DFT (LDA) run on Ga-doped wurtzite Al₀.₆₇Sc₀.₃₃N with Ga on 16.7% of cation sites, relaxed lattice parameters and positions (zero stress), one Al₂₄Sc₁₆Ga₈N₄₈ SQS, no configurational averaging (remark: the same calculation in r2SCAN+rVV10 missed its lab check) finished: kt^2 = 21.6 %
DFT (r2SCAN) run on Lu-doped wurtzite GaN with Lu on 16.7% of cation sites, relaxed lattice parameters and positions (zero stress), one Ga₄₀Lu₈N₄₈ SQS, no configurational averaging (remark: not checked against measurements) finished: kt^2 = 4.4 %
DFT-PBEsol run on Lu-doped wurtzite GaN with Lu on 16.7% of cation sites, (0001) epitaxial film, -3% biaxial strain, alloy modeled by one Ga₄₀Lu₈N₄₈ SQS (remark: not checked against measurements) finished: kt^2 = 0.8 %
DFT (r2SCAN) run on B-doped wurtzite Al₀.₇₅Sc₀.₂₅N with B on 8.33% of cation sites, (0001) epitaxial film, 0% biaxial strain, alloy modeled by one Al₃₂Sc₁₂B₄N₄₈ SQS (remark: the same calculation in r2SCAN+rVV10 missed its lab check) finished: kt^2 = 14.8 %
DFT-PBEsol run on La-doped wurtzite GaN with La on 8.33% of cation sites, (0001) epitaxial film, +3% biaxial strain, alloy modeled by one Ga₄₄La₄N₄₈ SQS (remark: not checked against measurements) finished: kt^2 = 4.8 %
DFT-PBEsol run on wurtzite Al₀.₆₇Sc₀.₃₃N co-doped with Zn (4.17% of cation sites) and Ti (4.17% of cation sites), relaxed lattice parameters and positions (zero stress), one Al₂₈Sc₁₆Ti₂Zn₂N₄₈ SQS, no configurational averaging (remark: the same calculation in r2SCAN+rVV10 missed its lab check) finished: kt^2 = 27.1 %
DFT (LDA) run on wurtzite AlN co-doped with Sr (4.17% of cation sites) and Ge (4.17% of cation sites), relaxed lattice parameters and positions (zero stress), one Al₄₄Sr₂Ge₂N₄₈ SQS, no configurational averaging (remark: the same calculation in r2SCAN+rVV10 missed its lab check) finished: kt^2 = 7.4 %
DFT-PBEsol run on wurtzite GaN co-doped with Mg (4.17% of cation sites) and Ta (2.08% of cation sites), relaxed lattice parameters and positions (zero stress), one Ga₄₅Mg₂TaN₄₈ SQS, no configurational averaging (remark: not checked against measurements) finished: kt^2 = 1.8 %
DFT (LDA) run on wurtzite AlN co-doped with Be (8.33% of cation sites) and Ge (8.33% of cation sites), relaxed lattice parameters and positions (zero stress), one Al₄₀Be₄Ge₄N₄₈ SQS, no configurational averaging (remark: the same calculation in r2SCAN+rVV10 missed its lab check) finished: kt^2 = 7.0 %
DFT-PBEsol run on Ge-doped wurtzite ZnO with Ge on 4.17% of cation sites and charge-compensating vacancies on 4.17% of cation sites, relaxed lattice parameters and positions (zero stress), one Zn₄₄Ge₂O₄₈ SQS, no configurational averaging (remark: not checked against measurements; the gap is narrow, which makes responses unsure) finished: kt^2 = 7.1 %
DFT (LDA) run on w-GaN with 41.7% Sc on the cation sublattice, ordered as complete columns parallel to c, no external stress, supercell composition Ga₂₈Sc₂₀N₄₈ (remark: not checked against measurements) finished: kt^2 = 13.9 %
DFT (LDA) run on wurtzite AlN co-doped with Ca (16.7% of cation sites) and Zr (16.7% of cation sites), (0001) epitaxial film, -3% biaxial strain, alloy modeled by one Al₃₂Ca₈Zr₈N₄₈ SQS (remark: the same calculation in r2SCAN+rVV10 missed its lab check) finished: kt^2 = 4.9 %
DFT-PBEsol run on Lu-doped wurtzite AlN with Lu on 33.3% of cation sites, (0001) epitaxial film, -3% biaxial strain, alloy modeled by one Al₃₂Lu₁₆N₄₈ SQS (remark: the same calculation in r2SCAN+rVV10 missed its lab check) finished: kt^2 = 6.2 %
DFT (r2SCAN) run on wurtzite AlN co-doped with Mg (25% of cation sites) and Ta (12.5% of cation sites), (0001) epitaxial film, -3% biaxial strain, alloy modeled by one Al₃₀Mg₁₂Ta₆N₄₈ SQS (remark: the same calculation in r2SCAN+rVV10 missed its lab check) finished: kt^2 = 4.6 %
DFT (r2SCAN) run on wurtzite AlN with Zn on 8.33% of the cation sites and Ti on 8.33% of the cation sites, stress-free, one quasi-random Al40Zn4Ti4N48 cell (remark: the same calculation in r2SCAN+rVV10 missed its lab check) finished: kt^2 = 7.7 %
r²SCAN+rVV10 run on Sc-doped wurtzite AlN with Sc on 16.7% of cation sites, (0001) epitaxial film, +3% biaxial strain, alloy modeled by one Al₄₀Sc₈N₄₈ SQS (remark: this method missed its lab check) finished: kt^2 = 26.6 %